Calculations on Ba₂CaPbF₈ in I4/mmm with r2SCAN yield a r2SCAN gap without SOC of 5.17 eV.
Calculations on BaAgInF6 in P312 with r2SCAN yield a r2SCAN gap without SOC of 2.90 eV.
Calculations on BiPtF₇ in P2₁/c with r2SCAN yield a r2SCAN gap without SOC of 2.64 eV.
With r2SCAN, we obtain for SrB₂S₄ in I4/m a r2SCAN gap without SOC of 3.21 eV.
Calculations on ZnCl2 in P42/nmc with r2SCAN yield a r2SCAN gap without SOC of 4.48 eV.
Calculations on C₂₀H₂₂N₄O₆S₂ in P1̄ with r2SCAN yield a r2SCAN gap without SOC of 1.78 eV.
Calculations on LaAsS in Pnma with r2SCAN yield a r2SCAN gap without SOC of 0.49 eV.
With r2SCAN, we obtain for Ca₇NbSi₄O₁₇F in Pc a r2SCAN gap without SOC of 4.39 eV.